Simulation summary

PbSnZr$_2$Sr$_4$O$_{12}$ (P4/m, No. 83) was studied in DFT (PBE), where its mean electron mass equals 0.38 electron masses.
Bi substituting for Te in PtSTe (P3m1) (1 in 9) was studied in DFT (PBE), where its density of states within about 0.4 eV of the Fermi level equals 0.273 states/eV per atom.